DFT results

We ran r2SCAN+rVV10 with HSE06 band edges on F incorporated on the Te sublattice (F_Te) in ordered Cd₀.₇₅Zn₀.₂₅Te (P4̄3m) and found that its (+/-) charge transition level above the VBM is 1.08 eV and its (+/-) charge transition level below the CBM is 0.63 eV.

We ran DD-RSH-CAM on In incorporated on the Cd sublattice (In_Cd) in ordered Mg₀.₅Cd₀.₅Se (R3m) (remark: further charges may be stable) and found that its (+/0) charge transition level above the VBM is 2.98 eV and its (+/0) charge transition level below the CBM is 0.04 eV.